DFT results

formula & symmetry & theory & onset of direct absorption at 1 per μm [eV] & calculated onset above band gap [eV] & onset of direct absorption at 10 per μm [eV] & direct absorption at 589 nm [per μm] & efficiency of an ideal solar cell 0.5 μm thick by direct absorption [%] \\
\hline
NaTlNpCl6 & P-31c & r²SCAN+rVV10 shifted to the HSE06 gap & 3.12 & 0.16 & 4.53 & 0.00 & 2.3 \\